Simulation summary

Within PET-OMat-S (machine-learned potential), a neutral Ge vacancy (site 2 of 2) in La8Ge5Te (space group I-4) (28-atom cell, from the pure elements) is found to have a ΔEf of 2.5 eV.

N substituting for O (site 3 of 4) in La3FeO6 (space group Cmc21) (8.33% N) was studied in PBE0 (remark: doubtful), where its calculated largest eigenvalue gap in the neighborhood of the Fermi level equals 2.735 eV.

Within MACE-MPA-0 (machine-learned potential), neutral Cu in an interstitial position in MgCr₂Te₄ (space group Fd3̄m) (28-atom cell, μi = μi(pure element)) is found to have a ΔEf of 0.4 eV.

A (110) slab of TiIr₄Al₅ (space group P4/mmm) (film thickness 4.2 Å) was studied in DFT-r2SCAN, where its nearest-neighbor distance averaged over all atoms equals 2.553 angstrom, its slab thickness between the outermost nuclei equals 2.155 angstrom and its minimum nearest-neighbour distance equals 2.497 angstrom.

Within DFT-r2SCAN, Ge substituting for P in CaZn2P2 (space group P-3m1) (1 in 12) is found to have a substitutional energy of 1.9 eV.

Within DFT-HSE06, Sc at the Ti position in Ti₃Sn (space group Pm3̄m) (4.17% Sc-doped) is found to have an electronic density of states near the Fermi level (within about 0.4 eV) of 0.898 states/eV per atom.

BaTa2O6 (space group P-31m) was studied in AM05 (remark: doubtful: it includes the strain energy of another functional's geometry), where its formation energy equals -3.1 eV/atom.

Within HISS, Ag at the vanadium position in L12 VPd₃ (1/8 substitution) (remark: doubtful: the cells may be in different spin or electronic states, so their differences needn't come from the stated change) is found to have an electronic density of states near the Fermi level (within about 0.4 eV) of 0.491 states/eV per atom, a spin polarization near the Fermi level of -20.78 % and a total spin magnetic moment of the cell of 18.25 μB.